Computed values

BaAgScSeS2 (space group P21/m) | r²SCAN | shear modulus: 28 GPa | Young's modulus: 73 GPa
monoclinic Ca7Mn16SiAs16 (space group Cm) | HSE | calculated band gap: 0.8 eV
tetragonal LiMg2AlTe4 (space group I-42m) | HSE | calculated band gap: 3.4 eV
orthorhombic Sc12Co2OsSnSi2 (space group Immm) | r²SCAN (remark: the magnetic order is undecided) | largest atomic moment: 0.16 μB | magnetisation: 0.00 T | size of the spin polarisation at Fermi level: 0.00 % | lead of parallel spins over the best other order: -1 meV per magnetic atom
Mn3Ir (space group P63/mmc), (10-10) surface | r²SCAN | work function: 4.3 eV
trigonal HgSbP (space group P3m1) | r2SCAN+rVV10 | magnetic moment: 0.0 μB/atom
rhombohedral Sr2Mo3O8 (space group R3m) | the study of doping limits (r2SCAN, against HSE06's band edges) | p-type doping limit above the valence-band top: 0.41 eV | n-type doping limit below the conduction-band bottom: 0.22 eV
Cs2Li2CuGaSe4 (space group C222) | r²SCAN | shear modulus: 16 GPa | Young's modulus: 40 GPa
monoclinic BiW2O6 (space group C2/c) | r²SCAN | volume: 13 Å³/atom
Cu7GaAl6O14 (space group P63/m) | r²SCAN | volume: 10 Å³/atom
rhombohedral TlCd3TiTa3O14 (space group R-3m) | r2SCAN+rVV10 | magnetic moment: 0.0 μB/atom
orthorhombic Pb5Ga6O14 (space group Cmc21), (110) facet, slab: large | the study of adsorption in HSE06+D4 (starting from r2SCAN's structures) | adsorption energy of OH by HSE06+D4: 0.32 eV
rhombohedral YGaF6 (space group R-3) | r2SCAN+rVV10 | magnetic moment: 0.0 μB/atom
TiV2C2 (space group R-3m), (01-15) surface | LDA | surface energy: 2.6 J/m2
cubic Ag2S (silver sulphide) (space group I4132) | r2SCAN+rVV10 | formation energy: -0.1 eV/atom [experimental value: Ag2S (acanthite, P21/c): formation enthalpy = -32 kJ/mol, or -0.111 eV/atom (298.15 K)]
triclinic Sb11S18 (space group P1) | r2SCAN+rVV10 | formation energy: -0.2 eV/atom